Relaxed structures from a DFT study of the reaction O-H* + Ga(tBu)3 → O-Ga(tBu)2* + isobutane (first ligand exchange) on hydroxylated β-Ga2O3(010), with 5.8 terminal OH and 5.8 bridging OH per nm²

They can include metastable forms and reference structures, such as a clean host or a free molecule. Learned potentials proposed many of the starting structures, and made any amorphous part.

A slab (C8Ga49H49O88), relaxed in r2SCAN+rVV10 with the first 64 atoms held:
194
Lattice="11.595 0 0 -2.9132 11.8541 0 0 0 30" pbc="T T F"
H 0.086 2.013 6
H 5.876 2.017 6.003
H 3.481 5.823 6.08
H 9.279 5.826 6.08
H 0.776 6.104 6.14
H 6.575 6.106 6.142
H 3.143 9.469 6.338
H 8.938 9.467 6.337
O 2.661 6.245 6.365
O 8.458 6.245 6.366
O -0.102 5.953 6.536
O 5.697 5.956 6.537
O 2.764 10.25 6.752
O 8.56 10.249 6.75
O -0.211 1.915 6.909
O 5.583 1.913 6.912
H -0.789 7.461 7.335
H 5.008 7.463 7.335
H 4.661 0.448 7.402
H 10.461 0.448 7.402
H -1.98 11.414 7.382
H 3.818 11.414 7.382
H 4.384 3.201 7.571
H 10.173 3.206 7.567
Ga 0.117 4.928 8.009
Ga 5.914 4.929 8.009
Ga 2.827 6.977 7.999
Ga 8.624 6.977 8
O 1.466 0.061 8.066
O 7.263 0.061 8.067
O -1.32 7.886 8.054
O 4.477 7.888 8.054
O 1.3 11.826 8.139
O 7.098 11.827 8.137
O 1.547 3.789 8.156
O 7.344 3.789 8.156
O 4.306 3.982 8.152
O 10.102 3.982 8.155
O 1.374 8.075 8.207
O 7.172 8.075 8.207
Ga 1.709 9.922 8.244
Ga 7.506 9.922 8.243
Ga 1.116 1.959 8.26
Ga 6.912 1.959 8.261
Ga 2.921 4.041 9.534
Ga 8.717 4.042 9.535
Ga 4.236 1.048 9.645
Ga 10.034 1.049 9.644
O 2.686 2.036 9.598
O 8.483 2.036 9.598
O 0.06 5.902 9.586
O 5.857 5.903 9.587
O 2.857 5.961 9.554
O 8.654 5.961 9.555
Ga -0.029 7.827 9.558
Ga 5.768 7.827 9.558
O 0.17 9.835 9.603
O 5.967 9.835 9.604
Ga -1.381 10.825 9.586
Ga 4.416 10.825 9.586
O 2.834 9.941 9.747
O 8.632 9.941 9.747
O 0.026 1.931 9.768
O 5.823 1.93 9.769
O 4.151 3.978 11.047
O 9.948 3.979 11.045
O -1.293 7.881 11.039
O 4.503 7.882 11.038
O 1.542 3.846 11.133
O 7.337 3.847 11.133
Ga -0.035 4.837 11.069
Ga 5.762 4.839 11.069
Ga 2.896 7.002 11.072
Ga 8.694 7.005 11.072
O 1.33 8.016 11.14
O 7.126 8.016 11.14
O 4.275 0.048 11.19
O 10.073 0.049 11.188
Ga 1.329 1.868 11.22
Ga 7.128 1.868 11.219
Ga 1.549 9.993 11.211
Ga 7.347 9.994 11.214
O -1.401 11.813 11.157
O 4.396 11.812 11.159
Ga 2.985 4.04 12.562
Ga 8.783 4.043 12.56
O 0.051 5.904 12.567
O 5.846 5.905 12.569
O 2.814 5.958 12.589
O 8.609 5.961 12.589
Ga -0.13 7.818 12.565
Ga 5.668 7.821 12.563
O 0.088 9.802 12.649
Ga 4.353 1.059 12.737
Ga 10.153 1.063 12.737
O 0.174 1.921 12.741
O 5.974 1.91 12.746
O 2.779 2.058 12.66
O 8.574 2.058 12.652
O 5.886 9.799 12.652
O 2.704 9.945 12.749
O 8.505 9.939 12.747
Ga -1.482 10.817 12.715
Ga 4.319 10.812 12.712
O 4.297 4.002 14
O 10.094 4.015 13.993
O -1.422 7.848 14.016
O 4.377 7.842 14.015
Ga 0.087 4.896 14.089
Ga 5.883 4.89 14.085
Ga 2.791 6.953 14.135
Ga 8.593 6.951 14.137
O 1.642 3.911 14.167
O 7.437 3.909 14.162
O 1.238 7.944 14.159
O 7.041 7.946 14.168
Ga 1.427 9.953 14.225
Ga 7.247 9.959 14.24
O 4.268 0.029 14.264
O 10.058 0.028 14.252
Ga 1.411 1.898 14.259
Ga 7.219 1.897 14.252
O -1.431 11.83 14.265
O 4.359 11.82 14.277
Ga 3.218 3.995 15.517
Ga 9.017 3.992 15.511
Ga -0.318 7.85 15.534
Ga 5.495 7.83 15.524
O 0.024 1.983 15.629
O 5.838 1.958 15.648
O 2.79 2.167 15.637
O 8.6 2.158 15.598
O 5.906 5.944 15.614
O 0.104 5.958 15.612
O 0.034 9.694 15.592
O 5.828 9.678 15.59
O 2.853 5.881 15.67
O 8.648 5.88 15.671
O 2.731 9.87 15.737
Ga 4.218 1.032 15.823
Ga 10.024 1.006 15.838
O 8.521 9.925 15.757
Ga -1.412 10.807 15.816
Ga 4.385 10.764 15.784
H 5.796 2.728 16.244
H -0.036 2.758 16.218
H 5.452 5.446 16.337
H -0.356 5.463 16.334
H 3.391 6.401 16.348
H 9.176 6.394 16.356
H 2.194 10.284 16.452
H 7.985 10.373 16.467
O 4.546 4.041 16.866
O 10.337 4.055 16.861
O -1.394 7.514 17.009
O 4.398 7.505 16.994
O 4.48 0.009 17.299
H 3.954 8.28 17.349
O 7.251 11.838 17.282
H -1.835 8.278 17.395
O -1.217 11.568 17.434
O 4.394 11.406 17.503
H 0.874 0.148 17.699
H 0.699 11.7 17.712
H 8.028 2.676 17.781
H 4.255 4.056 17.782
H 10.025 4.053 17.771
H 3.52 11.751 17.759
H 6.663 8.758 17.914
H 8.185 9.469 18.476
H 6.601 2.067 18.6
Ga 6.029 11.707 18.694
C 7.596 2.493 18.767
C 7.233 9.039 18.803
H 10.402 2.433 19.043
H 7.451 3.46 19.273
H 7.457 8.117 19.359
H 4.53 9.065 19.411
C 8.471 1.575 19.62
C 6.473 10.025 19.688
C 9.792 2.28 19.94
C 5.201 9.367 20.22
H 9.612 3.261 20.404
H 8.314 10.861 20.527
H 10.401 1.701 20.639
H 6.765 0.793 20.741
H 5.444 8.461 20.792
C 7.719 1.296 20.923
H 4.643 10.033 20.883
C 7.386 10.388 20.864
H 7.493 2.239 21.443
H 7.67 9.481 21.417
H 8.294 0.677 21.613
H 6.905 11.061 21.576

A slab (C8Ga49H49O88), relaxed in r2SCAN+rVV10 with the first 64 atoms held:
194
Lattice="11.595 0 0 -2.9132 11.8541 0 0 0 30" pbc="T T F"
H 0.086 2.013 6
H 5.876 2.017 6.003
H 3.481 5.823 6.08
H 9.279 5.826 6.08
H 0.776 6.104 6.14
H 6.575 6.106 6.142
H 3.143 9.469 6.338
H 8.938 9.467 6.337
O 2.661 6.245 6.365
O 8.458 6.245 6.366
O -0.102 5.953 6.536
O 5.697 5.956 6.537
O 2.764 10.25 6.752
O 8.56 10.249 6.75
O -0.211 1.915 6.909
O 5.583 1.913 6.912
H -0.789 7.461 7.335
H 5.008 7.463 7.335
H 4.661 0.448 7.402
H 10.461 0.448 7.402
H -1.98 11.414 7.382
H 3.818 11.414 7.382
H 4.384 3.201 7.571
H 10.173 3.206 7.567
Ga 0.117 4.928 8.009
Ga 5.914 4.929 8.009
Ga 2.827 6.977 7.999
Ga 8.624 6.977 8
O 1.466 0.061 8.066
O 7.263 0.061 8.067
O -1.32 7.886 8.054
O 4.477 7.888 8.054
O 1.3 11.826 8.139
O 7.098 11.827 8.137
O 1.547 3.789 8.156
O 7.344 3.789 8.156
O 4.306 3.982 8.152
O 10.102 3.982 8.155
O 1.374 8.075 8.207
O 7.172 8.075 8.207
Ga 1.709 9.922 8.244
Ga 7.506 9.922 8.243
Ga 1.116 1.959 8.26
Ga 6.912 1.959 8.261
Ga 2.921 4.041 9.534
Ga 8.717 4.042 9.535
Ga 4.236 1.048 9.645
Ga 10.034 1.049 9.644
O 2.686 2.036 9.598
O 8.483 2.036 9.598
O 0.06 5.902 9.586
O 5.857 5.903 9.587
O 2.857 5.961 9.554
O 8.654 5.961 9.555
Ga -0.029 7.827 9.558
Ga 5.768 7.827 9.558
O 0.17 9.835 9.603
O 5.967 9.835 9.604
Ga -1.381 10.825 9.586
Ga 4.416 10.825 9.586
O 2.834 9.941 9.747
O 8.632 9.941 9.747
O 0.026 1.931 9.768
O 5.823 1.93 9.769
O 4.151 3.98 11.048
O 9.949 3.981 11.047
O -1.292 7.88 11.04
O 4.504 7.883 11.039
O 1.541 3.85 11.133
O 7.339 3.847 11.135
Ga -0.036 4.845 11.079
Ga 5.764 4.839 11.07
Ga 2.898 7.003 11.071
Ga 8.695 7.003 11.072
O 1.331 8.014 11.141
O 7.126 8.014 11.139
O 4.275 0.048 11.189
O 10.074 0.047 11.187
Ga 1.329 1.873 11.215
Ga 7.128 1.871 11.22
Ga 1.55 9.991 11.212
Ga 7.343 9.991 11.209
O -1.403 11.817 11.151
O 4.396 11.814 11.157
Ga 2.984 4.049 12.562
Ga 8.791 4.043 12.569
O 0.052 5.901 12.587
O 5.845 5.9 12.574
O 2.816 5.965 12.591
O 8.612 5.961 12.589
Ga -0.128 7.813 12.57
Ga 5.667 7.817 12.565
O 0.092 9.8 12.646
O 5.885 9.803 12.65
Ga 4.357 1.063 12.734
Ga 10.15 1.058 12.735
O 0.167 1.926 12.743
O 2.778 2.059 12.652
O 8.576 2.054 12.651
O 8.501 9.938 12.74
Ga -1.481 10.806 12.697
Ga 4.316 10.814 12.71
O 5.979 1.91 12.751
O 2.703 9.946 12.75
O 4.295 3.996 14
O 10.101 3.994 13.996
O -1.424 7.868 14.012
O 4.374 7.852 14.016
Ga 0.081 4.897 14.123
Ga 5.885 4.878 14.088
Ga 2.787 6.964 14.136
Ga 8.594 6.963 14.131
Ga 1.418 1.903 14.227
O 1.643 3.912 14.159
O 7.442 3.901 14.169
O 7.034 7.949 14.158
O 1.232 7.953 14.17
Ga 1.421 9.957 14.227
Ga 7.238 9.957 14.226
O -1.414 11.827 14.234
O 4.278 0.033 14.262
O 10.072 0.03 14.257
Ga 7.242 1.9 14.255
O 4.37 11.822 14.276
Ga 3.205 3.998 15.513
Ga 9.033 4.009 15.536
Ga 5.494 7.829 15.524
Ga -0.335 7.851 15.545
O 2.789 2.159 15.623
O 8.643 2.159 15.599
O 5.893 5.942 15.608
O 0.079 5.962 15.64
O 0.028 9.707 15.609
O 5.835 9.681 15.593
O 5.862 1.948 15.66
O 0.109 1.971 15.732
O 2.844 5.885 15.666
O 8.629 5.896 15.651
O 2.727 9.878 15.734
O 8.523 9.905 15.743
Ga 4.231 1.045 15.812
Ga 10.056 1.01 15.842
Ga -1.422 10.814 15.785
Ga 4.386 10.762 15.78
H 5.831 2.712 16.264
H 5.443 5.447 16.336
H -0.429 5.457 16.344
H 3.375 6.4 16.348
H 0.678 1.607 16.443
H 9.139 6.398 16.356
H 2.19 10.273 16.457
H 7.978 10.329 16.454
O 4.526 4.031 16.864
O 10.179 4.27 16.969
O 4.401 7.509 16.994
O -1.436 7.555 17.001
H 10.71 3.491 17.161
O 4.443 0.017 17.293
O 10.194 0.013 17.312
H -1.921 8.318 17.329
O -1.421 11.813 17.3
H 3.984 8.285 17.379
O 4.408 11.394 17.501
H 0.678 11.745 17.739
H -2.319 11.783 17.679
H 4.237 4.063 17.78
H 3.554 11.777 17.761
H 8.003 2.758 17.868
H 6.73 8.801 17.896
H 6.547 2.011 18.533
H 8.235 9.519 18.497
Ga 6.029 11.728 18.709
C 7.504 2.475 18.795
C 7.281 9.074 18.8
H 10.229 2.62 19.231
H 7.276 3.397 19.349
H 7.511 8.147 19.342
H 4.572 9.047 19.378
C 8.368 1.551 19.653
C 6.496 10.038 19.687
C 9.629 2.301 20.088
C 5.231 9.348 20.197
H 6.64 0.629 20.633
H 9.366 3.208 20.649
H 8.31 10.898 20.563
H 10.266 1.689 20.734
H 5.487 8.437 20.756
C 7.555 1.17 20.894
H 4.656 9.992 20.866
C 7.387 10.403 20.88
H 7.252 2.074 21.44
H 7.678 9.495 21.427
H 8.121 0.547 21.59
H 6.883 11.061 21.591

A slab (C8Ga49H49O88), relaxed in r2SCAN+rVV10 with the first 64 atoms held:
194
Lattice="11.595 0 0 -2.9132 11.8541 0 0 0 30" pbc="T T F"
H 0.086 2.013 6
H 5.876 2.017 6.003
H 3.481 5.823 6.08
H 9.279 5.826 6.08
H 0.776 6.104 6.14
H 6.575 6.106 6.142
H 3.143 9.469 6.338
H 8.938 9.467 6.337
O 2.661 6.245 6.365
O 8.458 6.245 6.366
O -0.102 5.953 6.536
O 5.697 5.956 6.537
O 2.764 10.25 6.752
O 8.56 10.249 6.75
O -0.211 1.915 6.909
O 5.583 1.913 6.912
H -0.789 7.461 7.335
H 5.008 7.463 7.335
H 4.661 0.448 7.402
H 10.461 0.448 7.402
H -1.98 11.414 7.382
H 3.818 11.414 7.382
H 4.384 3.201 7.571
H 10.173 3.206 7.567
Ga 0.117 4.928 8.009
Ga 5.914 4.929 8.009
Ga 2.827 6.977 7.999
Ga 8.624 6.977 8
O 1.466 0.061 8.066
O 7.263 0.061 8.067
O -1.32 7.886 8.054
O 4.477 7.888 8.054
O 1.3 11.826 8.139
O 7.098 11.827 8.137
O 1.547 3.789 8.156
O 7.344 3.789 8.156
O 4.306 3.982 8.152
O 10.102 3.982 8.155
O 1.374 8.075 8.207
O 7.172 8.075 8.207
Ga 1.709 9.922 8.244
Ga 7.506 9.922 8.243
Ga 1.116 1.959 8.26
Ga 6.912 1.959 8.261
Ga 2.921 4.041 9.534
Ga 8.717 4.042 9.535
Ga 4.236 1.048 9.645
Ga 10.034 1.049 9.644
O 2.686 2.036 9.598
O 8.483 2.036 9.598
O 0.06 5.902 9.586
O 5.857 5.903 9.587
O 2.857 5.961 9.554
O 8.654 5.961 9.555
Ga -0.029 7.827 9.558
Ga 5.768 7.827 9.558
O 0.17 9.835 9.603
O 5.967 9.835 9.604
Ga -1.381 10.825 9.586
Ga 4.416 10.825 9.586
O 2.834 9.941 9.747
O 8.632 9.941 9.747
O 0.026 1.931 9.768
O 5.823 1.93 9.769
O 4.15 3.976 11.045
O 9.948 3.981 11.048
O -1.294 7.879 11.042
O 4.504 7.882 11.039
O 1.54 3.845 11.132
O 7.34 3.849 11.133
Ga -0.034 4.839 11.069
Ga 5.761 4.836 11.068
Ga 2.897 7.004 11.071
Ga 8.693 7.002 11.075
O 1.329 8.014 11.14
O 7.127 8.016 11.138
O 4.277 0.048 11.189
O 10.072 0.05 11.189
Ga 1.332 1.867 11.218
Ga 7.128 1.869 11.221
Ga 1.548 9.994 11.214
Ga 7.348 9.994 11.208
O -1.4 11.811 11.158
O 4.396 11.814 11.157
Ga 2.986 4.04 12.56
Ga 8.782 4.045 12.563
O 0.05 5.903 12.57
O 5.847 5.902 12.567
O 2.815 5.958 12.587
O 8.612 5.964 12.598
Ga -0.128 7.818 12.566
Ga 5.669 7.817 12.564
O 5.883 9.804 12.648
Ga 4.358 1.063 12.737
Ga 10.15 1.064 12.736
O 0.179 1.908 12.745
O 5.974 1.921 12.743
O 2.778 2.054 12.652
O 8.575 2.062 12.659
O 0.089 9.796 12.651
O 2.707 9.938 12.747
O 8.501 9.943 12.741
Ga -1.479 10.811 12.713
Ga 4.314 10.818 12.715
O 4.3 4.012 13.993
O 10.092 4.005 14
O -1.412 7.837 14.031
O 4.375 7.85 14.016
Ga 0.089 4.881 14.083
Ga 5.885 4.898 14.089
Ga 2.799 6.947 14.135
Ga 8.589 6.966 14.142
O 1.645 3.905 14.156
O 7.439 3.912 14.172
O 1.25 7.943 14.169
O 7.027 7.942 14.152
Ga 1.454 9.963 14.238
Ga 7.214 9.961 14.213
O 4.266 0.03 14.253
O 10.06 0.034 14.261
Ga 1.424 1.885 14.252
Ga 7.208 1.897 14.262
O -1.44 11.808 14.283
O 4.365 11.828 14.266
Ga 3.221 3.988 15.508
Ga 9.011 3.992 15.515
Ga -0.284 7.83 15.525
Ga 5.482 7.852 15.531
O 0.034 1.97 15.631
O 5.821 1.974 15.636
O 2.801 2.157 15.601
O 8.587 2.163 15.636
O 0.12 5.931 15.613
O 5.903 5.959 15.613
O 0.049 9.683 15.584
O 5.836 9.696 15.597
O 2.856 5.878 15.67
O 8.655 5.886 15.674
O 8.528 9.846 15.676
Ga 4.22 1.002 15.841
Ga 10.02 1.029 15.825
O 2.73 9.927 15.763
Ga -1.421 10.728 15.787
Ga 4.391 10.812 15.821
H -0.002 2.74 16.227
H 5.757 2.752 16.22
H -0.353 5.452 16.335
H 5.444 5.464 16.335
H 3.387 6.393 16.353
H 9.166 6.379 16.375
H 8.006 10.107 16.458
H 2.191 10.369 16.472
O 4.542 4.052 16.861
O 10.323 4.052 16.878
O 4.404 7.519 17.008
O -1.441 7.615 16.963
O 10.287 0.063 17.332
O 1.432 11.847 17.297
H 3.959 8.288 17.377
O 4.581 11.571 17.44
O -1.435 11.448 17.472
H 6.677 0.167 17.695
H 6.507 11.741 17.739
H -2.329 11.751 17.721
H 2.263 2.751 17.803
H 10.029 3.92 17.783
H 4.229 4.048 17.77
H -1.083 7.75 17.844
H 0.864 8.883 17.806
H 0.797 2.117 18.526
H 2.337 9.474 18.563
Ga 0.175 11.734 18.676
C 1.781 2.538 18.759
C 1.345 9.062 18.772
H 4.565 2.455 19.146
H -1.447 9.209 19.197
H 1.613 3.488 19.288
H 1.488 8.093 19.274
C 2.612 1.589 19.622
C 0.539 10.017 19.651
C 3.924 2.272 20.015
C -0.785 9.367 20.055
H 3.734 3.236 20.51
H -0.612 8.394 20.539
H 0.852 0.794 20.647
H 4.506 1.661 20.712
H 2.327 10.763 20.666
H -1.338 9.986 20.766
C 1.801 1.284 20.884
C 1.369 10.293 20.908
H 1.56 2.215 21.419
H 1.593 9.353 21.433
H 2.341 0.642 21.583
H 0.848 10.94 21.617

A slab (C8Ga49H49O88), relaxed in r2SCAN+rVV10 with the first 64 atoms held:
194
Lattice="11.595 0 0 -2.9132 11.8541 0 0 0 30" pbc="T T F"
H 0.086 2.013 6
H 5.876 2.017 6.003
H 3.481 5.823 6.08
H 9.279 5.826 6.08
H 0.776 6.104 6.14
H 6.575 6.106 6.142
H 3.143 9.469 6.338
H 8.938 9.467 6.337
O 2.661 6.245 6.366
O 8.458 6.245 6.366
O -0.102 5.953 6.536
O 5.697 5.956 6.538
O 8.56 10.249 6.75
O 2.764 10.25 6.752
O -0.211 1.915 6.909
O 5.583 1.913 6.912
H -0.789 7.461 7.334
H 5.008 7.463 7.335
H 4.661 0.448 7.402
H 10.461 0.448 7.402
H -1.98 11.414 7.382
H 3.818 11.414 7.382
H 4.384 3.201 7.571
H 10.173 3.206 7.567
Ga 0.117 4.928 8.009
Ga 5.914 4.929 8.009
Ga 2.827 6.977 7.999
Ga 8.624 6.977 8
O 1.466 0.061 8.066
O 7.262 0.062 8.067
O -1.32 7.886 8.054
O 4.476 7.888 8.054
O 1.3 11.826 8.138
O 7.098 11.827 8.137
O 1.547 3.789 8.156
O 7.344 3.789 8.156
O 4.306 3.982 8.152
O 10.102 3.982 8.155
O 1.374 8.075 8.206
O 7.172 8.075 8.206
Ga 1.709 9.922 8.244
Ga 7.506 9.922 8.244
Ga 1.116 1.959 8.26
Ga 6.912 1.959 8.261
Ga 2.921 4.041 9.534
Ga 8.717 4.042 9.535
Ga 4.236 1.048 9.644
Ga 10.034 1.049 9.644
O 2.686 2.036 9.598
O 8.483 2.036 9.598
O 0.06 5.902 9.586
O 5.857 5.903 9.587
O 2.857 5.961 9.554
O 8.654 5.961 9.554
Ga -0.03 7.827 9.558
Ga 5.768 7.827 9.558
O 0.17 9.834 9.603
O 5.967 9.835 9.604
Ga -1.381 10.825 9.586
Ga 4.416 10.825 9.586
O 2.834 9.941 9.747
O 8.632 9.941 9.747
O 0.026 1.931 9.768
O 5.823 1.93 9.769
O 4.15 3.979 11.045
O 9.948 3.978 11.048
O -1.295 7.881 11.039
O 4.504 7.882 11.039
O 1.54 3.846 11.132
O 7.34 3.847 11.133
Ga -0.035 4.839 11.068
Ga 5.763 4.837 11.069
Ga 2.896 7.005 11.072
Ga 8.694 7.002 11.073
O 1.329 8.016 11.14
O 7.127 8.016 11.14
O 4.276 0.048 11.189
O 10.073 0.048 11.189
Ga 1.331 1.868 11.219
Ga 7.127 1.867 11.22
Ga 1.55 9.994 11.214
Ga 7.347 9.993 11.211
O -1.401 11.812 11.158
O 4.397 11.813 11.157
Ga 2.985 4.043 12.559
Ga 8.782 4.041 12.563
O 0.048 5.904 12.569
O 5.848 5.903 12.568
O 2.812 5.961 12.588
O 8.612 5.959 12.591
Ga -0.129 7.82 12.564
Ga 5.668 7.818 12.565
O 5.885 9.802 12.65
Ga 4.355 1.062 12.737
Ga 10.15 1.06 12.737
O 0.177 1.91 12.746
O 5.972 1.921 12.741
O 2.777 2.057 12.652
O 8.576 2.058 12.66
O 0.089 9.799 12.653
O 2.707 9.939 12.748
O 8.501 9.945 12.748
Ga -1.479 10.811 12.712
Ga 4.316 10.816 12.715
O 4.297 4.014 13.992
O 10.094 4.001 13.999
O -1.418 7.842 14.018
O 4.375 7.848 14.016
Ga 0.085 4.888 14.084
Ga 5.885 4.896 14.089
Ga 2.796 6.951 14.137
Ga 8.59 6.956 14.137
O 1.64 3.908 14.16
O 7.44 3.911 14.168
O 1.245 7.946 14.169
O 7.035 7.944 14.159
Ga 1.449 9.96 14.239
Ga 7.223 9.954 14.224
O 4.261 0.028 14.253
O 10.065 0.029 14.264
Ga 1.421 1.897 14.251
Ga 7.209 1.898 14.259
O -1.439 11.819 14.276
O 4.366 11.829 14.265
Ga 3.22 3.992 15.509
Ga 9.016 3.994 15.517
Ga -0.298 7.829 15.525
Ga 5.479 7.85 15.534
O 0.04 1.958 15.647
O 5.822 1.982 15.63
O 2.801 2.158 15.599
O 8.588 2.165 15.636
O 0.109 5.941 15.61
O 5.901 5.958 15.612
O 0.033 9.68 15.591
O 5.831 9.694 15.592
O 2.851 5.88 15.671
O 8.652 5.882 15.672
O 8.528 9.867 15.731
Ga 4.226 1.007 15.838
Ga 10.016 1.031 15.823
O 2.724 9.926 15.757
Ga -1.414 10.761 15.783
Ga 4.386 10.808 15.817
H 0.002 2.725 16.246
H 5.762 2.757 16.218
H -0.344 5.446 16.336
H 5.441 5.463 16.334
H 3.38 6.395 16.356
H 9.186 6.397 16.352
H 7.991 10.27 16.451
H 2.187 10.369 16.468
O 10.342 4.039 16.867
O 4.54 4.054 16.86
O -1.382 7.5 17.001
O 4.402 7.513 17.008
O 10.276 0.01 17.3
O 1.451 11.845 17.287
H -1.788 8.275 17.398
H 3.961 8.275 17.395
O 4.578 11.567 17.436
O -1.408 11.398 17.504
H 6.67 0.15 17.697
H 6.496 11.703 17.714
H 2.217 2.685 17.785
H 4.227 4.047 17.77
H 10.049 4.052 17.783
H -2.283 11.743 17.76
H 0.867 8.763 17.921
H 2.387 9.486 18.473
H 0.787 2.054 18.58
Ga 0.225 11.711 18.694
C 1.774 2.49 18.763
C 1.44 9.05 18.806
H 4.578 2.45 19.067
H 1.612 3.451 19.275
H 1.674 8.131 19.363
H -1.267 9.073 19.431
C 2.648 1.575 19.62
C 0.679 10.034 19.693
C 3.96 2.289 19.957
C -0.586 9.371 20.234
H 3.767 3.268 20.423
H 2.52 10.882 20.519
H 0.937 0.775 20.721
H 4.566 1.712 20.661
H -0.337 8.462 20.8
C 1.886 1.284 20.915
H -1.138 10.034 20.906
C 1.597 10.406 20.863
H 1.649 2.222 21.438
H 1.887 9.503 21.419
H 2.459 0.664 21.607
H 1.116 11.08 21.574

A slab (C8Ga49H49O88), relaxed in r2SCAN+rVV10 with the first 64 atoms held:
194
Lattice="11.595 0 0 -2.9132 11.8541 0 0 0 30" pbc="T T F"
H 0.086 2.013 6
H 5.876 2.017 6.003
H 3.481 5.823 6.08
H 9.279 5.826 6.08
H 0.776 6.104 6.14
H 6.575 6.106 6.142
H 3.143 9.469 6.338
H 8.938 9.467 6.337
O 2.661 6.245 6.365
O 8.458 6.245 6.366
O -0.102 5.953 6.536
O 5.697 5.956 6.537
O 2.764 10.25 6.752
O 8.56 10.249 6.75
O -0.211 1.915 6.909
O 5.583 1.913 6.912
H -0.789 7.461 7.335
H 5.008 7.463 7.335
H 4.661 0.448 7.402
H 10.461 0.448 7.402
H -1.98 11.414 7.382
H 3.818 11.414 7.382
H 4.384 3.201 7.571
H 10.173 3.206 7.567
Ga 0.117 4.928 8.009
Ga 5.914 4.929 8.009
Ga 2.827 6.977 7.999
Ga 8.624 6.977 8
O 1.466 0.061 8.066
O 7.263 0.061 8.067
O -1.32 7.886 8.054
O 4.477 7.888 8.054
O 1.3 11.826 8.139
O 7.098 11.827 8.137
O 1.547 3.789 8.156
O 7.344 3.789 8.156
O 4.306 3.982 8.152
O 10.102 3.982 8.155
O 1.374 8.075 8.207
O 7.172 8.075 8.207
Ga 1.709 9.922 8.244
Ga 7.506 9.922 8.243
Ga 1.116 1.959 8.26
Ga 6.912 1.959 8.261
Ga 2.921 4.041 9.534
Ga 8.717 4.042 9.535
Ga 4.236 1.048 9.645
Ga 10.034 1.049 9.644
O 2.686 2.036 9.598
O 8.483 2.036 9.598
O 0.06 5.902 9.586
O 5.857 5.903 9.587
O 2.857 5.961 9.554
O 8.654 5.961 9.555
Ga -0.029 7.827 9.558
Ga 5.768 7.827 9.558
O 0.17 9.835 9.603
O 5.967 9.835 9.604
Ga -1.381 10.825 9.586
Ga 4.416 10.825 9.586
O 2.834 9.941 9.747
O 8.632 9.941 9.747
O 0.026 1.931 9.768
O 5.823 1.93 9.769
O 4.152 3.977 11.047
O -1.292 7.891 11.039
O 4.503 7.886 11.038
O 1.541 3.841 11.133
O 7.336 3.846 11.138
O 9.943 3.974 11.052
Ga -0.039 4.832 11.065
Ga 5.763 4.842 11.075
Ga 2.899 7.002 11.07
Ga 8.693 7.017 11.051
O 1.334 8.017 11.141
O 7.124 8.023 11.136
O 4.275 0.045 11.189
O 10.076 0.053 11.191
Ga 1.331 1.865 11.217
Ga 7.124 1.872 11.228
Ga 1.555 9.992 11.219
Ga 7.34 9.999 11.211
O -1.403 11.81 11.158
O 4.393 11.818 11.156
Ga 2.99 4.036 12.563
Ga 8.779 4.046 12.58
O 0.051 5.9 12.561
O 5.839 5.909 12.575
O 2.822 5.956 12.584
O 8.609 5.968 12.557
Ga -0.122 7.814 12.561
Ga 5.661 7.831 12.567
O 5.88 9.825 12.647
Ga 4.364 1.047 12.741
Ga 10.148 1.064 12.738
O 0.176 1.913 12.75
O 2.783 2.041 12.657
O 8.574 2.058 12.666
O 0.095 9.794 12.659
O 8.497 9.943 12.748
Ga -1.477 10.799 12.708
Ga 4.313 10.838 12.724
O 5.975 1.909 12.758
O 2.704 9.959 12.761
O 4.296 3.995 14.006
O 10.081 4.011 14.008
O -1.412 7.857 14.024
O 4.365 7.871 14.014
O 1.66 3.899 14.139
Ga 0.093 4.865 14.072
Ga 5.881 4.89 14.093
Ga 2.803 6.947 14.127
Ga 8.574 7.01 14.057
O 7.011 7.972 14.13
Ga 1.436 1.875 14.232
O 7.431 3.907 14.171
O 1.254 7.941 14.161
Ga 7.222 9.975 14.229
O 4.26 0.024 14.273
O 10.082 0.054 14.28
Ga 7.232 1.923 14.28
Ga 1.442 9.948 14.254
O -1.419 11.797 14.267
O 4.377 11.848 14.28
Ga 3.199 3.995 15.515
Ga -0.269 7.772 15.512
Ga 5.471 7.862 15.531
O 0.062 2.033 15.644
O 2.771 2.158 15.646
Ga 9.059 4.047 15.584
O 0.088 5.904 15.592
O 8.544 5.945 15.567
O 5.857 5.967 15.605
O 0.032 9.628 15.629
O 5.837 9.702 15.598
O 5.839 1.957 15.677
O 8.628 2.211 15.661
O 2.849 5.888 15.666
O 8.537 9.838 15.738
Ga 4.215 1.032 15.831
Ga 10.048 1.071 15.839
O 2.74 9.915 15.766
Ga -1.407 10.757 15.804
Ga 4.397 10.82 15.823
H -0.501 5.296 16.249
H 5.773 2.742 16.253
H 5.404 5.477 16.332
H 9.054 6.425 16.253
H 3.374 6.398 16.354
H 0.526 2.149 16.483
H 2.203 10.334 16.483
H 8.004 10.253 16.454
O 4.517 4.039 16.866
O 10.216 4.445 16.964
O 4.403 7.531 17.016
O -1.333 7.429 17.091
O 10.297 0.027 17.296
O 1.482 11.836 17.288
H 3.977 8.304 17.399
O -1.321 11.576 17.407
O 4.614 11.56 17.447
H 1.305 4.48 17.505
H -1.771 8.198 17.474
H 7.316 4.844 17.571
H 6.747 0.193 17.734
H 1.396 6.987 17.669
H 7.595 7.348 17.743
H 0.61 11.697 17.695
H 6.51 11.728 17.7
H -2.212 11.77 17.734
H 4.199 4.051 17.773
Ga -1.388 5.686 18.378
C 1.215 4.433 18.596
C 7.487 4.752 18.648
H 0.713 3.496 18.849
H 7.909 3.763 18.844
C 1.251 6.918 18.752
C 7.726 7.224 18.823
H 2.227 4.393 19.027
H 6.499 4.795 19.127
C 0.473 5.659 19.138
H 0.758 7.834 19.088
C 8.373 5.883 19.177
H 2.252 6.893 19.206
H 8.303 8.076 19.2
H 6.725 7.293 19.269
C 0.417 5.563 20.665
C 8.461 5.767 20.701
H -0.119 4.673 21.004
H 8.895 4.816 21.017
H 1.433 5.51 21.078
H 7.457 5.83 21.141
H -0.07 6.434 21.11
H 9.06 6.568 21.139
